1. Cs4F4NiO (I4/mmm): r²SCAN+U formation enthalpy -2.40 eV/atom
2. Cl6Cs2EuNa (Fm-3m): PBE formation enthalpy -2.04 eV/atom
3. O26Sr12 (P-1): r2SCAN formation enthalpy -1.96 eV/atom
4. potassium aluminate (Pna21): r2SCAN formation enthalpy -2.80 eV/atom; vs experimental value: KAlO2 (Pbca): formation enthalpy -1141 kJ/mol, or -2.956 eV/atom (298 K)